DFT results

TaV2Fe3 (P4/mmm), neutral V vacancy, 24-atom cell, from the pure elements by PET-OMat-S (machine-learned potential) => E_form 2.59 eV
Cu1 Mg4 Pt5 (P4/mmm, No. 123), neutral Cu on the Mg site (CuMg) (site 1 of 2), 40-atom host supercell, chemical potentials taken from the elemental phases by SOGGA (remark: doubtful: it includes the strain energy of another functional's geometry) => E_form 1.39 eV
F1 Li1 (I4/mmm, No. 139), neutral missing Li atom (VLi), 32-atom supercell at -1.6% equibiaxial strain parallel to (001), F-rich growth conditions by PBEsol+D3 => E_form 0.93 eV
La1 Y14 Zr1 (P4/mmm, No. 123), neutral missing Y atom (VY) (site 5 of 5), 32-atom host supercell, chemical potentials taken from the elemental phases by r2SCAN => E_form 1.78 eV
Co1 P1 Se1 (P2_13, No. 198), neutral Co on the P site (CoP), 48-atom host supercell, chemical potentials taken from the elemental phases by r²SCAN+rVV10 => E_form 3.28 eV
LiAgPb2Cl6 (R3), neutral Ag-on-Pb antisite (site 1 of 2), 40-atom cell, from the pure elements by MACE-MPA-0 (machine-learned potential) => E_form 2.17 eV
ordered TlBr0.6I0.4 (C2/m, No. 12), neutral missing Tl atom (VTl) (next to 4 Br, 2 I and 1 Tl), 30-atom host supercell, chemical potentials taken from the elemental phases by rSCAN (remark: doubtful: it includes the strain energy of another functional's geometry) => E_form 2.08 eV
Al1 Li1 Si1 (F-43m, No. 216), neutral Si on the Al site (SiAl), 48-atom host supercell, chemical potentials taken from the elemental phases by r²SCAN+rVV10 => E_form 1.31 eV
As1 Ga3 In3 Sb5 (Cm, No. 8), neutral In on the Ga site (InGa) (next to 4 Sb), 36-atom host supercell, chemical potentials taken from the elemental phases by PBEsol => E_form 0.02 eV
Ni5 Pt7 (P2/m, No. 10), neutral missing Pt atom (VPt) (next to 5 Ni and 7 Pt), supercell of 24 atoms, under platinum-rich conditions by r2SCAN => E_form 1.28 eV
Ca2 Pt4 Sc1 Si3 (C222, No. 21), neutral Si on the Pt site (SiPt) (site 2 of 3), 30-atom host supercell, chemical potentials taken from the elemental phases by HSE06 (remark: doubtful: it includes the strain energy of another functional's geometry) => E_form 1.81 eV
TiWRu3Co3 (P4mm), neutral Ti-on-Co antisite (next to 6 Co, 2 Ru, 2 Ti and 2 W), 32-atom cell, from the pure elements by PBEsol => E_form 0.06 eV
Ag1 As1 Ge1 O5 (C2/c, No. 15), neutral missing Ge atom (VGe), 32-atom host supercell, chemical potentials taken from the elemental phases by LDA (remark: doubtful: it includes the strain energy of another functional's geometry) => E_form 7.44 eV
Sc3In3Ga2N8 (Cm), neutral In-on-Ga antisite (5-fold site), 48-atom cell, from the pure elements by PET-OMAD-S (machine-learned potential) => E_form 0.56 eV
ordered Cd0.4Zn0.6Te (Cm, No. 8), neutral H at an interstitial site (H_i), 30-atom host supercell, chemical potentials taken from the elemental phases by PET-OMat-S (machine-learned potential) => E_form 1.69 eV
Au2Ag3 (C2/m), neutral Au vacancy, 30-atom cell, Ag-rich by HSE06 (remark: doubtful: it includes the strain energy of another functional's geometry) => E_form 0.73 eV
In1 Pd3 Sn4 Sr2 (P-4m2, No. 115), neutral missing Pd atom (VPd) (8-fold site), 30-atom host supercell, chemical potentials taken from the elemental phases by r²SCAN+SOC (remark: doubtful: it includes the strain energy of another functional's geometry) => E_form 1.19 eV
Cu1 Ga2 La1 Zn1 (I-4m2, No. 119), neutral Cu on the Ga site (CuGa), 25-atom host supercell, chemical potentials taken from the elemental phases by HSE06 (remark: doubtful: it includes the strain energy of another functional's geometry) => E_form 1.10 eV
Al2 C1 Mn2 Y1 (P4/mmm, No. 123), neutral missing Mn atom (VMn), 24-atom host supercell, chemical potentials taken from the elemental phases by LDA (remark: doubtful: it includes the strain energy of another functional's geometry) => E_form 2.46 eV
Mg1 Se4 Te1 Zn4 (Cm, No. 8), neutral missing Se atom (VSe) (site 4 of 4), 30-atom host supercell, chemical potentials taken from the elemental phases by vdW-DF-cx (remark: doubtful: it includes the strain energy of another functional's geometry) => E_form 3.49 eV
B6P5As (Cm), neutral As interstitial, 24-atom cell, from the pure elements by PBEsol+D3(BJ) (remark: doubtful: it includes the strain energy of another functional's geometry) => E_form 8.08 eV
In3Ga3As4Sb2 (Pm), neutral In-on-Ga antisite (site 2 of 3), 24-atom cell, from the pure elements by r2SCAN => E_form 0.04 eV
Cu1 Np1 O1 P1 (P4/nmm, No. 129), neutral missing O atom (VO), 32-atom host supercell, chemical potentials taken from the elemental phases by MACE-MPA-0 (machine-learned potential) => E_form 5.01 eV
S1 Sb2 Te2 (Cm, No. 8), neutral missing Sb atom (VSb) (site 4 of 4), 30-atom host supercell, chemical potentials taken from the elemental phases by mBEEF (remark: doubtful: it includes the strain energy of another functional's geometry) => E_form 1.48 eV